compound	symmetry	system	method	calculated smallest direct gap [eV]
CdPb4S2Se3	R3m, No. 160	at 2 GPa	GW (G0W0 from r2SCAN)	0.775